Calculated properties

formula; system; functional; remark; lowest segregation energy relative to an interstitial site in bulk CoSi (negative = favored) [eV]
interstitial O at the coincidence interface of B20 CoSi(001) with Ti-terminated TiN(111); one solute atom per 1.15 nm², matched at 6:15 surface cells, rotated by 0°, TiN strained by 1.5% and -2.4%; DFT (r2SCAN); "not checked against measurements; an idealized interface, with no sites tried inside the TiN; may not be fully relaxed; the host has moments that may be an artifact; the interface was relaxed in a higher electronic state"; -4.00
interstitial F at the coincidence interface of B20 CoSi(001) with Ta-terminated WC-type TaN(0001); one solute atom per 1.54 nm², matched at 8:21 surface cells, rotated by 0°, TaN strained by -0.5% and -1.5%; DFT (PBEsol); "not checked against measurements; an idealized interface, with no sites tried inside the TaN; the interface was relaxed in a higher electronic state"; -4.29